Calculations on cleavage through a sheet of Mo on Ir sites in the (111) plane of Ir (space group Fm-3m) (3.91 Mo per nm² or 1 per 4 primitive cells of the plane, neutral cell, cut between atomic planes 2.22 Å apart) with RPBE on rescaled r2SCAN geometries (remark: not checked against measurements) yield a change in the rigid work of separation per Mo atom (from the pure crystal's) of 0.53 eV, a peak traction (in rigid separation, estimated at r2SCAN's peak opening) of 38.6 GPa and a relative change in the peak traction (from the pure crystal's, estimated at r2SCAN's peak opening) of 3.6 %.